When hexagonal Y6IrSb2 [P-62m] is calculated with r2SCAN+rVV10, the energy of formation is -0.9 eV/atom.
When K2Te [Fm-3m] is calculated with r2SCAN+rVV10, the energy of formation is -1.2 eV/atom.
In experiments on KO2 (tetragonal, I4/mmm), the formation enthalpy is -284.5 kJ/mol, or -0.9829 eV/atom (298 K). When monoclinic KO2 [C2/c] is calculated with DFT (r2SCAN), the energy of formation is -0.9 eV/atom.
We ran r2SCAN+rVV10 on triclinic C11H8N3NiS4 [P-1] and found that its energy of formation is 0.1 eV/atom.
When monoclinic Tl6Br3ClF2 [C2/m] is calculated with r2SCAN+rVV10, the energy of formation is -1.2 eV/atom.
We ran DFT (r2SCAN) on orthorhombic Ag2Au3Zn3 [Immm] and found that its energy of formation is -0.2 eV/atom.
When orthorhombic Y2AuB2 [Cmmm] is calculated with DFT (r2SCAN), the energy of formation is -0.7 eV/atom.
When C1b MnAuSn is calculated with DFT (r2SCAN), the energy of formation is -0.3 eV/atom.
We ran DFT (r2SCAN) on tetragonal SrRhCuGe2 [I-4m2] and found that its energy of formation is -0.5 eV/atom.
When trigonal SrZnMnF6 [P312] is calculated with r2SCAN+U, the energy of formation is -3.2 eV/atom.
When Li2CuPuCl8 [P-1] is calculated with r2SCAN+rVV10, the energy of formation is -1.7 eV/atom.
When Rb2NaPuOF5 [I4mm] is calculated with r2SCAN+U, the energy of formation is -3.3 eV/atom.
We ran r2SCAN+rVV10 on monoclinic Sr2Ca3As4 [P21/c] and found that its energy of formation is -1.4 eV/atom.
When rhombohedral Y4IrAg3 [R-3m] is calculated with DFT (r2SCAN), the energy of formation is -0.5 eV/atom.
When triclinic Nb2Te4O13 [P-1] is calculated with DFT (r2SCAN), the energy of formation is -1.7 eV/atom.
We ran DFT (r2SCAN) on rhombohedral ScTi3Ni4 [R-3m] and found that its energy of formation is -0.4 eV/atom.
When hexagonal Ba3HfIr2O9 [P63/mmc] is calculated with DFT (r2SCAN), the energy of formation is -2.5 eV/atom.
We ran DFT (r2SCAN) on monoclinic Zr2GaGe [P21/m] and found that its energy of formation is -0.9 eV/atom.
When cubic Gd4RuCd [F-43m] is calculated with DFT (r2SCAN), the energy of formation is -0.3 eV/atom.
When triclinic C10H10CaO8S2 [P-1] is calculated with r2SCAN+rVV10, the energy of formation is -0.8 eV/atom.
When hexagonal Ti4ZnC2Bi [P-6m2] is calculated with DFT (r2SCAN), the energy of formation is -0.6 eV/atom.
When monoclinic Pt3In2Ga2 [C2/m] is calculated with DFT (r2SCAN), the energy of formation is -0.6 eV/atom.
When orthorhombic NiPd14Cu [Amm2] is calculated with DFT (r2SCAN), the energy of formation is 0.0 eV/atom.
When ErCo2B2 [I4/mmm] is calculated with DFT (r2SCAN), the energy of formation is -0.6 eV/atom.